crystal  symmetry  system  method  result
Rb3Ba2WReSiO12  P-1, triclinic  gap: HSE06, wavelength: 589, thickness: 500  r²SCAN with independent particles and HSE06's gap  absorption coefficient at 589 nm 0.00 per μm; limiting solar efficiency of a film 500 nm thick 2.1 %; electronic permittivity by independent particles 2.86; Abbe number 34.0
Gd2Ni2O7  Fd-3m  gap: HSE06, wavelength: 589, thickness: 500  r²SCAN with independent particles and HSE06's gap  absorption coefficient at 589 nm 16.06 per μm; limiting solar efficiency of a film 500 nm thick 27.4 %; electronic permittivity by independent particles 9.58